DFT results

Ni2FeS3 (P-62m); r2SCAN; largest atomic moment 3.19 μB; magnetisation 0.00 T
Ba3Cu2O5 (Immm, no. 71); r²SCAN+U; largest atomic moment 0.51 μB; magnetisation 0.00 T; lead of parallel spins over the best other order -127 meV per magnetic atom
Zn4MnO5 (I-4, no. 82); r²SCAN+U (remark: the magnetic order is undecided); largest atomic moment 4.05 μB; magnetisation 0.48 T; lead of parallel spins over the best other order 0.0 meV per magnetic atom
PdCrNbO6 (P-42_1m, no. 113); r2SCAN (remark: the magnetic order is undecided); largest atomic moment 2.33 μB; magnetisation 0.00 T; lead of parallel spins over the best other order -1 meV per magnetic atom
LiCa3Ni8O16 (Pm, no. 6); r2SCAN; largest atomic moment 1.25 μB; magnetisation 0.31 T; size of the spin polarisation at Fermi level 100 %; lead of parallel spins over the best other order 5 meV per magnetic atom
LiVS2 (P31m); r²SCAN+rVV10 (remark: the magnetic order is undecided); largest atomic moment 1.66 μB; magnetisation 0.13 T; lead of parallel spins over the best other order -3 meV per magnetic atom
Y4N3Br (P3m1, no. 156); r²SCAN+rVV10 (remark: the magnetic order is undecided); largest atomic moment 0.14 μB; magnetisation 0.06 T; size of the spin polarisation at Fermi level 12 %
Gd2YH3O3 (Imm2); r2SCAN; largest atomic moment 6.86 μB; magnetisation 0.00 T; lead of parallel spins over the best other order -4 meV per magnetic atom
Hf3S4 (R3m, no. 160); r2SCAN (remark: the magnetic order is undecided); largest atomic moment 0.23 μB; magnetisation 0.00 T; size of the spin polarisation at Fermi level 0.00 %; lead of parallel spins over the best other order -3 meV per magnetic atom
Sr6Mg23In (Fm-3m, no. 225); r2SCAN; largest atomic moment 0.41 μB; magnetisation 0.02 T; size of the spin polarisation at Fermi level 12 %
α-Cu(IO3)2; r²SCAN+U; largest atomic moment 0.74 μB; magnetisation 0.00 T; lead of parallel spins over the best other order -1 meV per magnetic atom
LiCuO2 (R-3m); HSE06; largest atomic moment 1.08 μB; magnetisation 0.00 T; lead of parallel spins over the best other order -5 meV per magnetic atom
Ba2Sr2HgMn2O9 (P321, no. 150); r²SCAN+U (remark: the magnetic order is undecided); largest atomic moment 2.61 μB; magnetisation 0.00 T; lead of parallel spins over the best other order -12 meV per magnetic atom
AgPdO3 (Cmmm, no. 65); r2SCAN (remark: the magnetic order is undecided); largest atomic moment 0.20 μB; magnetisation 0.06 T; size of the spin polarisation at Fermi level 18 %; lead of parallel spins over the best other order 1.4 meV per magnetic atom
CaCuO2 (Cmcm, no. 63); r²SCAN+U+rVV10; largest atomic moment 0.59 μB; magnetisation 0.00 T; lead of parallel spins over the best other order -154 meV per magnetic atom; vs observed: CaCuO2 (P4/mmm): ordered moment 0.51 μB (for Cu)
LaCu7O12 (Im-3, no. 204); r²SCAN+U; largest atomic moment 0.84 μB; magnetisation 0.00 T; lead of parallel spins over the best other order -217 meV per magnetic atom
Hg2Ge2O7 (Fd-3m, no. 227); r²SCAN+rVV10; largest atomic moment 0.34 μB; magnetisation 0.19 T; size of the spin polarisation at Fermi level 100 %; lead of parallel spins over the best other order 19 meV per magnetic atom
Cu2ZnO3 (I-4m2, no. 119); r²SCAN+U; largest atomic moment 0.64 μB; magnetisation 0.00 T; lead of parallel spins over the best other order -21 meV per magnetic atom
Mn2Fe3Pd3 (P-4m2); r2SCAN; largest atomic moment 3.98 μB; magnetisation 1.91 T; size of the spin polarisation at Fermi level 45 %; lead of parallel spins over the best other order 7 meV per magnetic atom
CoNiPt (Ama2, no. 40); r2SCAN; largest atomic moment 2.17 μB; magnetisation 1.00 T; size of the spin polarisation at Fermi level 67 %; lead of parallel spins over the best other order 104 meV per magnetic atom
Li2RhIr (P-6m2, no. 187); r²SCAN+rVV10 (remark: the magnetic order is undecided); largest atomic moment 0.33 μB; magnetisation 0.06 T; size of the spin polarisation at Fermi level 18 %; lead of parallel spins over the best other order 0.0 meV per magnetic atom
TlCrV3O8 (Cm, no. 8); r²SCAN+U (remark: the magnetic order is undecided); largest atomic moment 2.39 μB; magnetisation 0.48 T; lead of parallel spins over the best other order 1 meV per magnetic atom
Fe3S (P4/nmm, no. 129); r2SCAN (remark: the magnetic order is undecided); largest atomic moment 2.89 μB; magnetisation 1.60 T; size of the spin polarisation at Fermi level 6 %; lead of parallel spins over the best other order 2 meV per magnetic atom
CuMgTiO4 (Imma, no. 74); r²SCAN+U; largest atomic moment 0.70 μB; magnetisation 0.00 T; lead of parallel spins over the best other order -1 meV per magnetic atom
MnFeNS (Pna2_1, no. 33); r2SCAN; largest atomic moment 3.41 μB; magnetisation 0.00 T
TiVW2C4 (P-3m1, no. 164); r2SCAN (remark: the magnetic order is undecided); largest atomic moment 0.74 μB; magnetisation 0.13 T; size of the spin polarisation at Fermi level 63 %; lead of parallel spins over the best other order 1 meV per magnetic atom
K3Na3MgMn12Ga4As12Te4 (P-3m1, no. 164); r2SCAN; largest atomic moment 4.06 μB; magnetisation 0.00 T; size of the spin polarisation at Fermi level 0.00 %; lead of parallel spins over the best other order -278.4 meV per magnetic atom
MnSi6C5N2 (I-4m2, no. 119); r2SCAN; largest atomic moment 3.66 μB; magnetisation 0.00 T; lead of parallel spins over the best other order -483.5 meV per magnetic atom
DyMoO3 (Pnma, no. 62); r²SCAN+U (remark: 4f moments left out); largest atomic moment 1.67 μB; magnetisation 0.00 T; lead of parallel spins over the best other order -59 meV per magnetic atom
V5PS3 (Cm); r2SCAN (remark: the magnetic order is undecided); largest atomic moment 0.89 μB; magnetisation 0.00 T; size of the spin polarisation at Fermi level 0.00 %; lead of parallel spins over the best other order -8 meV per magnetic atom
Ni2H (Pnnm); r2SCAN; largest atomic moment 0.38 μB; magnetisation 0.36 T; size of the spin polarisation at Fermi level 72 %; lead of parallel spins over the best other order 4 meV per magnetic atom
Tl2Pb2VO5 (P2_1/m, no. 11); r²SCAN+U (remark: the magnetic order is undecided); largest atomic moment 0.75 μB; magnetisation 0.04 T; lead of parallel spins over the best other order 0.0 meV per magnetic atom